{"compound": "a-InGaZnO (In:Ga:Zn = 1:4:1)", "system": "O atom (neighbours Ga at 1.84 Å (which has 4 O), Ga at 1.95 Å (5 O), Ga at 2.06 Å (5 O); 3.13 Å from the defect) at an O vacancy (charge 0; the missing O was bonded to 1 In, 1 Ga and 1 Zn; nearest metals Ga at 1.5 Å, In at 1.6 Å, Zn at 2.2 Å, Ga at 3.3 Å and Ga at 3.6 Å)", "method": "r2SCAN ΔSCF", "remark": "not checked against measurements; a learned potential made the glass", "O 1s core-level shift (CLS) from the mean O binding energy in the pristine film [eV]": 0.20}
{"compound": "a-InGaZnO (In:Ga:Zn = 3:2:1)", "system": "O atom (neighbours In at 2.02 Å (which has 4 O), In at 2.09 Å (5 O), In at 2.16 Å (5 O); 2.61 Å from the defect) at an O vacancy (charge 0; the missing O was bonded to 1 In, 1 Ga and 1 Zn; nearest metals Zn at 1.6 Å, Ga at 1.6 Å, In at 2.2 Å, Ga at 3.2 Å and Ga at 3.7 Å)", "method": "LAK ΔSCF on r2SCAN geometries", "remark": "not checked against measurements; a learned potential made the glass", "O 1s core-level shift (CLS) from the mean O binding energy in the pristine film [eV]": -0.18}
{"compound": "hydroxylated α-Al2O3(0001), with 15.3 bridging OH per nm²", "system": "O atom (in C10H14IrO4; bonded to C and Ir; O-C 1.28 Å, O-Ir 1.99 Å; one of 2 alike) of the adsorbed product of the step O-H* + Ir(acac)3 → O-Ir(acac)2* + Hacac, coverage 0.73 per nm²", "method": "r2SCAN ΔSCF on r2SCAN+rVV10 geometries", "remark": "its lab check passed, but had no case like this; the product may have lower forms", "ΔBE(O 1s) vs. the substrate peak [eV]": 1.96}
{"compound": "bare, unpassivated NiSi(010) (space group No. 62, Pnma setting, b shortest)", "system": "O atom (bonded to C and Si; one of 2 alike) of intact adsorbed Si(OEt)4, coverage 0.44 per nm²", "method": "RPBE ΔSCF on r2SCAN+rVV10 geometries", "remark": "not checked against measurements; the thin slab distorts; the surface is metastable, as it has a lower form", "core-level O 1s binding-energy shift (relative to O bonded to C and Si in gaseous Si(OEt)4, after adding the adsorbate-free surface's work function) [eV]": 0.83}